Computed values

crystal, system, theory, remark, result
adsorbate-free Si(001)-(2×1), "reaction C2H2(g) → C2H2* (addition to dangling bonds; one C atom bonds to each site) at the two atoms of one dimer (bare Si and bare Si), 2.36 nm² cell", transition-state theory on rev-vdW-DF2//r2SCAN+rVV10, r2SCAN+rVV10 missed its lab check on barriers; a barrierless path may exist, log10 of the rate coefficient in s⁻¹ for crossing the barrier out of the adsorbed state at 400 °C 12.0; log10 of the rate coefficient in s⁻¹ for crossing the barrier out of the adsorbed state at 600 °C 12.1; log10 of the rate coefficient in s⁻¹ for crossing the barrier out of the adsorbed state at 800 °C 12.1; log10 of the rate coefficient in s⁻¹ for crossing the barrier out of the adsorbed state at 1000 °C 12.1
α-cristobalite SiO2(101) surface with a single-silanol density of 4.9 nm⁻², "reaction O-H* + SiH2(NHtBu)2 → O-SiH2(NHtBu)* + tBuNH2 (first ligand exchange), 1.63 nm² cell", transition-state theory on r2SCAN+rVV10, this method missed its lab check on barriers, log10 of the rate coefficient in s⁻¹ for crossing the barrier out of the adsorbed state at 100 °C 7.0; log10 of the rate coefficient in s⁻¹ for crossing the barrier out of the adsorbed state at 200 °C 8.2; log10 of the rate coefficient in s⁻¹ for crossing the barrier out of the adsorbed state at 300 °C 8.9; log10 of the rate coefficient in s⁻¹ for crossing the barrier out of the adsorbed state at 400 °C 9.4